Computed values

Within revPBE, B4PN3 (P-43m) (remark: doubtful: it includes the strain energy of another functional's geometry) is found to have a mixing enthalpy with respect to F-43m BN and F-43m BP of 479.4 meV atom⁻¹.

Within PBEsol, B2PN (P-4m2) (remark: doubtful: it includes the strain energy of another functional's geometry) is found to have a mixing enthalpy with respect to F-43m BN and F-43m BP of 530.0 meV atom⁻¹.

B4P3N (P-43m) was studied in PW91 (remark: doubtful: it includes the strain energy of another functional's geometry), where its mixing enthalpy with respect to F-43m BN and F-43m BP equals 337.0 meV atom⁻¹.